Calculated properties

compound; symmetry; theory; result; measured
Ga3AlO6; P-1; DFT (r2SCAN); energy separation ΔE to the next valence band 0.04 eV; -
SnZnLi₂Te₄; Pc; r2SCAN+rVV10; "electron occupation of the 3d subshell per zinc atom 10; DOS-weighted average of E − E_VBM over occupied Zn 3d states -6.60 eV; electron occupation of the 5s subshell per tin atom 1.4; DOS-weighted average of E − E_VBM over occupied Sn 5s states -7.78 eV; electron occupation of the 5p subshell per tin atom 2.2; electron occupation of the 5s subshell per tellurium atom 1.8"; -
Li8Sb2S; Immm; hybrid DFT (HSE06); "computed Eg (direct) 1.19 eV; computed energy gap including spin-orbit interaction 1.10 eV; computed lowest direct bandgap including spin-orbit interaction 1.15 eV"; -
Sn₅Mg₄Ca; P4/mmm; DFT (r2SCAN); "wavelength of the dip in reflectivity 500 nm; minimum reflectance of the dip 48 %"; -
RuSc₆Ge₂; P6̄2m; DFT (r2SCAN); "elastic shear modulus 48.8 GPa; Young's modulus 124 GPa; Poisson ratio 0.27; mass per unit volume 4.66 g/cc; K 89.2 GPa; AU 0.30"; -
Fe₂CoNiSr₄O₁₂; Cm; r2SCAN+U; "electron occupation of the 3d subshell per nickel atom 8.0; Ni 3d-band center vs. EF (occupied states) -3.71 eV; electron occupation of the 3d subshell per cobalt atom 6.8; Co 3d-band center vs. EF (occupied states) -4.98 eV; electron occupation of the 3d subshell per iron atom 5.6; Fe 3d-band center vs. EF (occupied states) -5.77 eV"; -
Tb₂LaK₃Se₆; C2/m; r2SCAN+rVV10; "DOS effective mass md* of the conduction band 1.4 mₑ; 300 K effective density of conduction-band states NC 4.1e+19 per cm³; gap to the next-higher conduction band 0.33 eV; mh* 0.82 mₑ; DOS effective mass m*_DOS (holes) 1.5 mₑ; valence-band effective DOS at room temperature 4.5e+19 per cm³"; -
NaO2; Pbca; DFT (r2SCAN); E_f -0.85 eV per atom; NaO2 (cubic, Fm-3m): formation enthalpy -260.7 kJ/mol (298 K)
Ga₄Co₃Mg₂; Fmmm; DFT (r2SCAN); "shortest Co–Co bond length 2.46 Å; minimum Co–Ga interatomic distance 2.49 Å; minimum Mg–Co interatomic distance 2.84 Å"; -
Tl2HgSiS4; I-42m; r2SCAN+rVV10 shifted to the HSE06 gap; "computed E_onset − Eg 0.74 eV; E_onset (direct absorption, α = 10/μm) 2.62 eV; linear absorption coefficient (direct transitions, 589 nm) 0.049 per μm; ideal solar cell efficiency for a 0.5 μm thick absorber with direct absorption only 9.9 %"; -
AlIn₄Mg₂Sr; R3̄m; DFT (r2SCAN); "real part ε1 of the complex permittivity for 633 nm light -21; optical dielectric constant (imaginary part, 633 nm) 27"; -
USe₂I₂; P1̄; r2SCAN+rVV10; "shortest Se–Se bond length 2.33 Å; minimum U–Se interatomic distance 2.90 Å; minimum U–I interatomic distance 3.10 Å"; -